When a Sn atom (in C4H13N2Sn; bonded to H and 2 N, and to O of the surface) of the adsorbed product of the step O-Sn(NMe2)3* → O-SnH(NMe2)2* + MeN=CH2 (earlier: Sn(NMe2)4 binds at O-H and loses NMe2 as HNMe2) on (101)-oriented α-cristobalite SiO2 with a single-silanol surface concentration of 4.9 × 10¹⁴ cm⁻² (adsorbate coverage of 0.61 per nm²) is calculated with HSE06 ΔSCF on r2SCAN+rVV10 geometries (remark: its lab check passed, but had no case like this; its calibration, in a metal, may not carry over; the product may have lower forms), the Sn 3d5/2 XPS peak position on a binding-energy scale zeroed at the adsorbate-free surface's vacuum level and calibrated with one measured line is 493.22 eV.